Simulation summary

| formula | symmetry | method | remark | alloy formation energy referenced to the Fm-3m phases of lead and aluminum [meV per atom] |
|---|---|---|---|---|
| Al3Pb | Pm-3m | PET-MAD-S 1.6 (machine-learned potential) | doubtful: the cell and its end members may not have kept one structure | 333.8 |